1. c-In2O3, defect pair of In-site Si and an O self-interstitial, lowest-energy configuration for each charge state: r2SCAN (remark: not checked against measurements) relaxation volume (charge state +2, electron reservoir at the VBM) -3.0 Å^3, relaxation volume in charge state +2 with the Fermi level at the conduction band minimum 7.8 Å^3
2. theta-Al2O3 (C2/m), Si on Al's site next to a vacancy of O, in its lowest form at each charge: DD-r2SCAN (remark: not checked against measurements) relaxation volume (charge state -1, electron reservoir at the VBM) -0.1 Å^3, relaxation volume in charge state -1 with the Fermi level at the conduction band minimum -7.3 Å^3, formation energy shift per percent of tensile biaxial (001) strain, q = -1, at E_F = E_V 7 meV/%, first derivative of the defect formation energy with respect to tensile strain, [100] uniaxial stress, q = -1, Fermi level pinned at the top of the valence band -25 meV/%
3. Ta2N (No. 162), interstitial O atom, lowest-energy site, O coordinated by 6 Ta and 2 N: r2SCAN (remark: rough, from a coarse k-mesh) relaxation volume 3.4 Å^3
4. hexagonal GaN, interstitial Cl atom, minimum-energy geometry along the jump path: HSE06 (remark: a rival form or path lies close; not checked against measurements) relaxation volume (charge state -1, electron reservoir at the VBM) 21.3 Å^3, relaxation volume in charge state -1 with the Fermi level at the conduction band minimum 15.2 Å^3
5. diamond cubic Si (No. 227), interstitial Zn atom, lowest-energy configuration for each charge state: HSE06 relaxation volume (charge state +1, electron reservoir at the VBM) 11.0 Å^3, relaxation volume in charge state +1 with the Fermi level at the conduction band minimum 8.1 Å^3, formation energy shift per percent of tensile biaxial (001) strain, q = +1, at E_F = E_V -84 meV/%, first derivative of the defect formation energy with respect to tensile strain, [110] uniaxial stress, q = +1, Fermi level pinned at the top of the valence band -39 meV/%
6. ordered Hf0.5Zr0.5O2 (No. 7), defect pair of Hf-site Al and a missing O atom, ordered alloy, lowest-energy configuration for each charge state: DD-r2SCAN (remark: not checked against measurements) relaxation volume (charge state -1, electron reservoir at the VBM) -6.0 Å^3, relaxation volume in charge state -1 with the Fermi level at the conduction band minimum -8.2 Å^3, formation energy shift per percent of tensile biaxial (001) strain, q = -1, at E_F = E_V 81 meV/%, first derivative of the defect formation energy with respect to tensile strain, [100] uniaxial stress, q = -1, Fermi level pinned at the top of the valence band 26 meV/%
7. 4H-SiC (P63mc), interstitial Pt, in its lowest form at each charge: HSE06 (remark: not checked against measurements) relaxation volume (charge state +2, electron reservoir at the VBM) 20.8 Å^3, relaxation volume in charge state +2 with the Fermi level at the conduction band minimum 21.6 Å^3, formation energy shift per percent of tensile biaxial (001) strain, q = +2, at E_F = E_V -606 meV/%, minimum ∂E_form/∂ε over orientations, uniaxial tension along [100] with lateral relaxation, charge state +2, Fermi level at E_v -253 meV/%, max ∂E_form/∂ε for [100] uniaxial stress, tension positive, maximum taken over orientations, charge state q = +2, ε_F = VBM -233 meV/%
8. RuSi (No. 221), S_i migration, highest saddle point along the three-dimensional migration path, S adjacent to 3 Si and 2 Ru: r2SCAN (remark: rough, from a coarse k-mesh) relaxation volume 25.2 Å^3
9. ZnGaInO4 (No. 10), defect pair of Ga on the Zn site and Zn on the Ga site, chemically ordered cations, lowest-energy relaxed structure in each charge state: HSE06 (remark: not checked against measurements) relaxation volume (charge state +1, electron reservoir at the VBM) 4.2 Å^3, relaxation volume in charge state +1 with the Fermi level at the conduction band minimum 7.9 Å^3
10. sinoite (Si2N2O), Si-site Al, lowest-energy configuration for each charge state: r2SCAN (remark: not checked against measurements) relaxation volume (charge state -1, electron reservoir at the VBM) 9.1 Å^3, relaxation volume in charge state -1 with the Fermi level at the conduction band minimum -1.5 Å^3, formation energy shift per percent of tensile biaxial (001) strain, q = -1, at E_F = E_V -137 meV/%, first derivative of the defect formation energy with respect to tensile strain, [100] uniaxial stress, q = -1, Fermi level pinned at the top of the valence band -69 meV/%
11. C54-TiSi2, Ti-site S: r2SCAN (remark: not checked against measurements) relaxation volume 9.6 Å^3, slope of the defect formation energy versus biaxial strain in the (001) plane (tensile positive) -134 meV/%, strain derivative of the defect formation energy under uniaxial tension along [100] -40 meV/%
12. epsilon-CoSi, Co-site In: PBEsol (remark: not checked against measurements) relaxation volume 13.8 Å^3, slope of the defect formation energy versus biaxial strain in the (001) plane (tensile positive) -253 meV/%, strain derivative of the defect formation energy under uniaxial tension along [100] -91 meV/%